Relaxed structures from a DFT study of Ca on Ga's site at the perfect basal screw dislocation in GaN (P63mc)

They can include metastable forms and reference structures, such as a clean host or a free molecule. Learned potentials proposed many of the starting structures, and made any amorphous part.

The defect in the dipole's cell (CaGa287N288, charge -1), relaxed in r2SCAN:
576
Lattice="16.6421 -15.5336 1.5917 16.5744 15.5336 -1.592 0 0 12.7345" pbc="T T T"
N 23.265 7.441 -0.667
Ga 23.27 5.481 -0.554
Ga 10.363 8.089 -0.633
N 12.205 7.454 -0.476
Ga 21.43 8.087 -0.499
N 21.432 10.042 -0.488
Ga 12.208 10.668 -0.494
N 21.416 4.877 -0.38
Ga 12.219 5.504 -0.415
N 17.734 7.46 -0.395
Ga 15.895 8.092 -0.394
N 15.897 10.041 -0.404
Ga 17.737 10.679 -0.395
N 15.898 4.866 -0.303
Ga 17.736 5.51 -0.304
N 17.735 12.629 -0.326
Ga 15.895 13.267 -0.309
N 12.202 2.262 -0.175
Ga 21.36 2.926 -0.198
N 17.702 2.275 -0.099
Ga 15.878 2.917 -0.126
N 15.915 -0.317 0.15
Ga 17.743 0.327 0.133
Ga 29.778 2.908 0.137
N 21.422 -0.325 0.224
Ga 12.236 0.316 0.188
N 3.873 2.272 0.2
N 17.763 -2.904 0.332
Ga 15.925 -2.266 0.305
Ga 23.231 0.351 0.299
N 12.244 -2.919 0.394
Ga 21.453 -2.272 0.424
N 10.427 -0.327 0.383
Ga 10.411 -2.274 0.537
N 25.863 2.179 0.471
N 23.291 -2.898 0.626
Ga 7.613 2.9 0.556
N 7.617 4.85 0.606
Ga 26.048 5.524 0.645
N 10.404 -5.503 0.659
Ga 23.308 -4.848 0.652
N 27.008 -5.494 0.926
Ga 6.696 -4.848 0.948
N 9.432 7.443 0.946
Ga 24.193 8.092 0.907
N 6.688 -2.892 0.968
Ga 27.02 -2.271 1.045
N 24.213 4.853 1.025
Ga 9.445 5.491 0.962
Ga 24.183 2.883 1.127
N 20.498 7.461 1.11
Ga 13.134 8.088 1.124
N 13.137 10.033 1.103
Ga 20.504 10.676 1.121
N 28.852 -2.927 1.192
Ga 4.852 -2.273 1.175
N 27.042 -0.341 1.189
N 9.394 2.246 1.246
N 13.145 4.86 1.202
Ga 20.501 5.511 1.219
N 14.973 7.453 1.199
Ga 18.66 8.094 1.189
N 18.661 10.044 1.189
Ga 14.974 10.677 1.188
Ga 6.647 0.345 1.315
N 18.66 4.872 1.293
Ga 14.981 5.504 1.276
N 14.975 12.624 1.268
Ga 18.658 13.265 1.273
N 4.84 -0.322 1.386
N 32.545 -0.321 1.438
Ga 28.848 0.323 1.38
N 20.456 2.275 1.443
Ga 13.131 2.913 1.408
Ga 1.154 0.327 1.47
N 14.961 2.272 1.481
Ga 18.637 2.921 1.466
N 15.05 -13.263 1.716
Ga 18.693 -12.614 1.739
N 18.673 -0.317 1.747
Ga 14.993 0.322 1.724
N 28.814 2.271 1.72
N 13.169 -0.323 1.796
Ga 20.501 0.337 1.773
Ga 4.802 2.923 1.831
N 18.709 -10.662 1.901
Ga 15.026 -10.031 1.908
N 15.006 -2.905 1.912
Ga 18.688 -2.266 1.915
Ga 26.966 2.914 1.897
N 13.201 -10.672 1.973
Ga 20.542 -10.023 1.991
N 15.019 -8.076 1.989
Ga 18.7 -7.439 2.004
N 18.699 -5.489 1.999
Ga 15.011 -4.855 1.995
N 20.524 -2.905 2.016
Ga 13.167 -2.274 1.959
N 24.274 -0.314 2.023
Ga 9.444 0.315 1.965
N 6.596 2.239 2.02
N 20.54 -8.075 2.091
Ga 13.178 -7.436 2.06
N 13.176 -5.487 2.081
Ga 20.539 -4.855 2.072
N 9.461 -2.909 2.17
Ga 24.242 -2.251 2.227
N 27.002 4.86 2.186
Ga 6.668 5.487 2.187
N 9.449 -8.049 2.261
Ga 24.237 -7.449 2.297
N 24.24 -5.497 2.264
Ga 9.471 -4.865 2.263
N 7.626 -5.484 2.52
Ga 26.077 -4.855 2.508
N 23.263 7.442 2.523
N 26.064 -2.911 2.592
Ga 7.639 -2.262 2.551
N 10.389 4.85 2.595
Ga 23.277 5.48 2.627
Ga 10.366 8.085 2.552
N 12.205 7.45 2.708
Ga 21.432 8.086 2.688
N 21.433 10.042 2.698
Ga 12.208 10.673 2.687
N 3.922 -2.905 2.767
Ga 29.777 -2.267 2.804
N 7.686 -0.315 2.758
Ga 26.048 0.359 2.76
Ga 10.377 2.907 2.835
N 21.428 4.874 2.809
Ga 12.219 5.501 2.769
N 17.736 7.457 2.789
Ga 15.898 8.092 2.79
N 15.899 10.041 2.78
Ga 17.738 10.679 2.789
N 23.19 2.244 2.857
N 15.904 4.865 2.881
Ga 17.743 5.507 2.881
N 17.735 12.629 2.857
Ga 15.895 13.267 2.875
N 2.083 -0.319 3.037
N 29.792 -0.32 2.957
Ga 3.906 0.336 3.026
Ga 31.615 0.324 3.042
N 12.2 2.262 3.007
Ga 21.402 2.922 2.998
N 17.723 2.276 3.081
Ga 15.892 2.915 3.056
N 17.783 -13.261 3.311
Ga 15.954 -12.616 3.31
N 15.922 -0.316 3.332
Ga 17.752 0.329 3.315
Ga 29.763 2.918 3.317
N 21.437 -0.323 3.406
Ga 12.236 0.316 3.372
N 3.875 2.272 3.384
N 15.956 -10.665 3.485
Ga 17.785 -10.024 3.499
N 17.765 -2.903 3.514
Ga 15.927 -2.266 3.489
Ga 23.254 0.346 3.487
N 26.01 2.261 3.507
N 21.471 -10.66 3.584
Ga 12.256 -10.034 3.583
N 17.78 -8.074 3.589
Ga 15.939 -7.441 3.579
N 15.937 -5.49 3.587
Ga 17.774 -4.853 3.583
N 12.244 -2.914 3.578
Ga 21.458 -2.27 3.607
N 10.426 -0.327 3.567
N 12.243 -8.077 3.654
Ga 21.469 -7.443 3.697
N 21.47 -5.492 3.679
Ga 12.245 -4.861 3.676
Ga 10.409 -2.273 3.721
Ga 7.614 2.901 3.74
Ga 10.4 -7.441 3.824
N 10.407 -5.488 3.848
Ga 23.309 -4.848 3.834
N 23.294 -2.897 3.807
N 7.618 4.851 3.79
Ga 26.059 5.488 3.821
N 23.305 -8.094 3.867
N 27.012 -5.5 4.113
Ga 6.699 -4.851 4.135
Ga 9.446 5.49 4.146
N 9.433 7.442 4.131
Ga 24.202 8.074 4.091
N 6.689 -2.895 4.154
Ga 27.016 -2.259 4.217
N 24.233 4.845 4.209
N 27.044 -0.323 4.34
Ga 24.249 2.885 4.323
N 20.5 7.456 4.295
Ga 13.133 8.089 4.307
N 13.135 10.036 4.286
Ga 20.505 10.674 4.306
N 28.852 -2.917 4.369
Ga 4.854 -2.275 4.36
N 9.394 2.247 4.429
N 13.145 4.861 4.386
Ga 20.512 5.504 4.406
N 14.972 7.454 4.38
Ga 18.663 8.092 4.373
N 18.663 10.043 4.373
Ga 14.973 10.677 4.371
Ga 6.648 0.345 4.498
N 18.668 4.87 4.479
Ga 14.98 5.504 4.456
N 14.973 12.625 4.451
Ga 18.659 13.265 4.457
N 4.841 -0.323 4.57
N 32.542 -0.318 4.62
Ga 28.855 0.323 4.558
N 20.483 2.276 4.634
Ga 13.131 2.913 4.588
Ga 1.153 0.327 4.652
N 14.96 2.271 4.657
Ga 18.657 2.919 4.652
N 15.024 -13.261 4.876
Ga 18.696 -12.613 4.922
N 18.68 -0.316 4.929
Ga 14.994 0.322 4.905
N 28.864 2.267 4.9
N 13.17 -0.322 4.979
Ga 20.51 0.337 4.956
Ga 4.806 2.924 5.014
Ga 27.041 2.919 5.04
N 13.196 -10.668 5.148
N 18.71 -10.662 5.085
Ga 15.026 -10.028 5.087
N 15.006 -2.908 5.095
Ga 13.168 -2.272 5.143
Ga 18.691 -2.265 5.097
Ga 9.444 0.316 5.149
Ga 20.543 -10.023 5.175
N 15.017 -8.076 5.17
Ga 13.173 -7.446 5.237
Ga 18.701 -7.438 5.187
N 18.7 -5.489 5.182
Ga 15.011 -4.858 5.177
N 20.525 -2.906 5.197
N 24.284 -0.309 5.201
N 6.598 2.239 5.203
N 20.54 -8.075 5.274
N 13.175 -5.495 5.26
Ga 20.539 -4.855 5.254
N 9.466 -8.088 5.427
N 24.243 -5.5 5.444
N 9.46 -2.907 5.356
Ga 24.244 -2.25 5.407
N 27.024 4.863 5.361
Ga 6.669 5.488 5.372
Ga 24.238 -7.451 5.479
Ga 9.471 -4.86 5.451
N 7.633 -5.498 5.704
Ga 26.078 -4.853 5.689
Ga 7.639 -2.26 5.736
N 23.272 7.423 5.707
Ga 10.364 8.089 5.737
N 26.067 -2.908 5.769
N 10.389 4.851 5.779
Ga 23.296 5.452 5.826
N 7.686 -0.315 5.943
Ga 26.076 0.348 5.921
N 12.205 7.454 5.892
Ga 21.439 8.079 5.87
N 21.436 10.037 5.881
Ga 12.206 10.673 5.87
N 3.922 -2.906 5.952
Ga 29.775 -2.269 5.987
Ga 10.377 2.908 6.018
N 21.439 4.866 5.998
Ga 12.219 5.504 5.953
N 17.733 7.458 5.97
Ga 15.895 8.092 5.972
N 15.897 10.041 5.963
Ga 17.737 10.678 5.972
N 17.735 12.628 6.04
N 29.787 -0.323 6.141
N 23.255 2.252 6.092
N 15.9 4.866 6.063
Ga 17.738 5.508 6.058
Ga 15.895 13.266 6.059
N 2.084 -0.319 6.219
Ga 3.907 0.336 6.209
Ga 31.613 0.322 6.228
N 12.201 2.263 6.19
N 17.707 2.272 6.248
Ga 15.883 2.916 6.232
Ga 21.444 2.91 6.196
N 17.775 -13.26 6.487
Ga 15.942 -12.617 6.483
N 15.92 -0.318 6.513
Ga 17.75 0.326 6.494
Ga 29.781 2.913 6.509
N 21.438 -0.324 6.588
Ga 12.237 0.317 6.555
N 26.08 2.243 6.553
N 3.877 2.272 6.564
N 15.952 -10.667 6.665
Ga 17.783 -10.025 6.681
N 17.765 -2.904 6.694
Ga 15.927 -2.268 6.671
Ga 23.257 0.346 6.668
N 21.472 -10.659 6.768
Ga 12.271 -10.027 6.771
N 12.251 -8.075 6.839
N 17.778 -8.075 6.771
Ga 15.937 -7.441 6.761
N 15.936 -5.49 6.77
Ga 17.774 -4.854 6.765
N 12.244 -2.918 6.761
Ga 21.458 -2.272 6.788
N 10.427 -0.326 6.75
Ga 21.469 -7.446 6.88
N 21.469 -5.497 6.861
Ga 12.244 -4.868 6.857
Ga 10.411 -2.271 6.905
Ga 7.614 2.901 6.924
Ga 10.403 -7.458 7.002
N 10.406 -5.501 7.028
Ga 23.307 -4.855 7.012
N 23.291 -2.91 6.979
N 7.617 4.851 6.974
Ga 26.063 5.474 7.011
N 23.307 -8.092 7.051
N 27.007 -5.494 7.299
Ga 6.701 -4.856 7.317
N 6.69 -2.898 7.337
Ga 9.445 5.492 7.33
N 9.432 7.444 7.315
Ga 24.206 8.071 7.271
Ga 27.011 -2.266 7.4
N 24.249 4.813 7.409
Ga 4.854 -2.276 7.544
N 27.028 -0.334 7.524
N 20.495 7.456 7.473
Ga 13.131 8.095 7.492
N 13.132 10.043 7.473
Ga 20.504 10.673 7.486
N 28.848 -2.918 7.552
N 9.394 2.247 7.613
Ga 24.335 2.821 7.637
N 13.143 4.861 7.569
Ga 14.978 5.506 7.639
Ga 20.498 5.505 7.579
N 14.97 7.456 7.564
Ga 18.659 8.092 7.554
N 18.662 10.043 7.556
Ga 14.973 10.676 7.556
N 14.973 12.622 7.636
Ga 18.658 13.265 7.641
Ga 6.646 0.346 7.682
Ga 28.845 0.311 7.748
N 18.655 4.871 7.658
N 4.84 -0.323 7.754
N 32.545 -0.321 7.801
Ga 1.156 0.327 7.835
N 14.959 2.271 7.839
N 20.429 2.265 7.783
Ga 13.13 2.914 7.772
Ga 18.622 2.92 7.817
N 15.036 -13.264 8.059
Ga 18.699 -12.612 8.099
N 18.67 -0.32 8.111
Ga 14.994 0.322 8.087
Ga 20.5 0.331 8.132
N 28.871 2.256 8.09
Ga 27.051 2.9 8.137
N 13.17 -0.323 8.161
Ga 4.802 2.924 8.198
N 13.201 -10.671 8.336
N 18.71 -10.661 8.266
Ga 15.03 -10.027 8.273
N 15.006 -2.908 8.278
Ga 13.168 -2.272 8.325
Ga 18.688 -2.268 8.28
Ga 9.444 0.317 8.332
Ga 20.543 -10.022 8.358
N 15.018 -8.075 8.353
Ga 13.175 -7.444 8.424
Ga 18.7 -7.439 8.37
N 13.175 -5.494 8.443
N 18.698 -5.491 8.365
Ga 15.011 -4.857 8.36
Ga 20.538 -4.859 8.436
N 20.523 -2.912 8.377
N 24.22 -0.348 8.377
N 6.596 2.24 8.387
N 20.54 -8.075 8.457
N 9.461 -2.908 8.537
N 9.47 -8.098 8.608
N 24.242 -5.492 8.631
Ga 9.472 -4.86 8.631
Ga 24.223 -2.272 8.586
N 27.032 4.838 8.558
Ga 6.668 5.49 8.555
Ga 24.239 -7.445 8.665
N 7.635 -5.501 8.887
Ga 26.078 -4.841 8.879
Ga 7.639 -2.26 8.917
N 23.261 7.43 8.883
Ga 10.364 8.09 8.92
N 26.062 -2.888 8.963
N 10.389 4.851 8.963
Ga 23.271 5.468 8.977
Ga 21.429 8.083 9.049
N 3.921 -2.906 9.134
N 7.686 -0.315 9.125
Ga 25.982 0.333 9.051
Ga 12.218 5.503 9.136
N 12.203 7.453 9.075
N 15.898 10.04 9.146
N 21.433 10.039 9.063
Ga 12.198 10.69 9.054
Ga 29.776 -2.272 9.169
N 23.033 2.192 9.232
Ga 10.377 2.907 9.202
N 15.896 4.867 9.246
N 21.413 4.871 9.175
Ga 17.734 5.509 9.242
N 17.733 7.458 9.153
Ga 15.895 8.092 9.156
Ga 17.736 10.68 9.155
N 17.733 12.63 9.224
Ga 15.893 13.268 9.243
N 29.793 -0.335 9.317
N 2.081 -0.318 9.405
Ga 3.904 0.336 9.393
Ga 31.616 0.326 9.408
N 25.675 2.244 9.35
N 12.201 2.262 9.374
N 17.703 2.274 9.436
Ga 15.878 2.916 9.418
Ga 21.304 2.919 9.363
N 17.792 -13.261 9.665
Ga 15.967 -12.612 9.658
N 15.917 -0.318 9.697
Ga 12.237 0.316 9.739
Ga 17.746 0.326 9.677
Ga 29.824 2.913 9.696
N 15.957 -10.662 9.847
N 21.4 -0.346 9.779
Ga 23.209 0.325 9.847
N 3.873 2.272 9.75
Ga 17.787 -10.023 9.865
Ga 15.94 -7.44 9.945
Ga 17.774 -4.855 9.949
N 12.245 -2.914 9.943
N 17.764 -2.905 9.879
Ga 15.926 -2.267 9.854
N 10.426 -0.326 9.933
N 21.471 -10.659 9.952
Ga 12.274 -10.03 9.963
N 12.25 -8.074 10.023
N 17.781 -8.074 9.954
N 15.937 -5.49 9.953
N 21.467 -5.494 10.046
Ga 12.247 -4.862 10.04
Ga 21.443 -2.283 9.976
Ga 21.468 -7.444 10.065
Ga 10.41 -2.273 10.089
Ga 7.613 2.901 10.107
N 23.306 -8.09 10.235
Ga 10.406 -7.445 10.177
N 10.408 -5.492 10.207
Ga 23.305 -4.851 10.203
N 23.284 -2.903 10.177
N 7.617 4.851 10.157
Ga 26.055 5.529 10.199
Ga 24.192 8.089 10.449
N 27.008 -5.494 10.48
Ga 6.699 -4.853 10.497
N 6.689 -2.896 10.518
Ga 9.445 5.491 10.513
N 9.432 7.443 10.497
Ga 27.002 -2.193 10.589
Ga 24.061 2.892 10.637
N 24.218 4.833 10.572
N 13.132 10.042 10.648
N 28.831 -2.891 10.738
Ga 4.853 -2.275 10.726
N 27.001 -0.205 10.721
N 14.97 7.456 10.748
N 20.494 7.462 10.659
Ga 13.131 8.094 10.672
Ga 18.657 8.095 10.738
N 18.66 10.045 10.739
Ga 14.973 10.676 10.738
Ga 20.503 10.675 10.67
N 9.394 2.247 10.797
N 13.143 4.861 10.753
N 18.65 4.873 10.843
Ga 14.978 5.506 10.825
Ga 20.492 5.514 10.765
N 14.974 12.62 10.818
Ga 18.658 13.265 10.824
N 4.84 -0.323 10.937
Ga 6.647 0.346 10.866
Ga 28.888 0.325 10.932
N 32.538 -0.318 10.989
Ga 1.15 0.327 11.021
N 14.959 2.272 11.027
N 20.406 2.269 10.999
Ga 13.13 2.913 10.957
Ga 18.605 2.923 11.018
N 15.078 -13.262 11.222
N 29.043 2.203 11.25
Ga 18.693 -12.614 11.288
N 13.169 -0.323 11.346
N 18.66 -0.321 11.299
Ga 14.993 0.322 11.273
Ga 20.484 0.333 11.322
Ca 26.925 2.866 11.274
Ga 4.802 2.924 11.382
N 13.203 -10.663 11.526
N 18.709 -10.662 11.451
Ga 15.03 -10.026 11.459
Ga 20.542 -10.023 11.542
N 15.022 -8.073 11.536
Ga 15.013 -4.855 11.544
N 15.007 -2.906 11.462
Ga 13.168 -2.274 11.511
Ga 18.683 -2.269 11.466
Ga 9.444 0.316 11.516
N 20.539 -8.075 11.642
Ga 13.181 -7.436 11.605
Ga 18.699 -7.44 11.555
N 13.177 -5.486 11.623
N 18.697 -5.491 11.55
Ga 20.536 -4.859 11.624
N 20.518 -2.911 11.571
N 24.257 -0.315 11.58
N 6.596 2.239 11.57
N 9.461 -2.91 11.721
Ga 6.668 5.488 11.738
N 9.452 -8.057 11.772
Ga 24.239 -7.445 11.849
N 24.244 -5.491 11.816
Ga 9.473 -4.866 11.817
Ga 24.232 -2.253 11.777
N 26.999 5.059 11.772
N 7.628 -5.489 12.07
Ga 26.08 -4.837 12.053
N 26.069 -2.883 12.135
Ga 7.64 -2.261 12.1
N 10.389 4.851 12.146
N 3.921 -2.905 12.317
N 7.686 -0.315 12.308
Ga 29.776 -2.275 12.362
Ga 26.007 0.324 12.394
N 23.142 2.246 12.38
Ga 10.378 2.907 12.386
N 29.791 -0.345 12.528
N 2.082 -0.319 12.588
Ga 3.905 0.336 12.576
Ga 31.607 0.327 12.6
N 17.78 -13.261 12.859
Ga 15.945 -12.623 12.859
N 15.954 -10.669 13.036
N 21.471 -10.659 13.135
Ga 17.783 -10.026 13.05
N 17.779 -8.076 13.14
Ga 15.937 -7.441 13.131
N 15.935 -5.49 13.138
Ga 17.773 -4.854 13.134
Ga 12.258 -10.002 13.155
N 12.266 -8.044 13.204
Ga 21.469 -7.444 13.249
N 21.47 -5.493 13.23
Ga 12.242 -4.871 13.225
N 23.306 -8.092 13.417
Ga 10.401 -7.473 13.372
